TASK predicts that Bi2 Rb1 S4 Tl1 in C2 has a direction-averaged hole mass m_h (harmonic mean) of 0.700 m₀.
DFT-r2SCAN predicts that InYO2 in R-3m (remark: without LO-TO splitting) has an ω_max(Γ) of 568 cm⁻¹.
rev-vdW-DF2 predicts that CoNi2Mn in R-3m has a magnetization M of 1.3 μB per atom.
mTASK gives Mg1 O3 V1 in Cmcm a highest spin magnetic moment among all atomic sites of 1.141 μB.